Computed values

crystal & theory & heat of formation [eV per atom] \\
\hline
half-Heusler ZrCoSb & RPA@r2SCAN & -0.79 \\